{"formula": "Ti3WSi4", "sg": "No. 6", "xc": "DFT (PBE)", "energy of formation [eV per atom]": -0.6}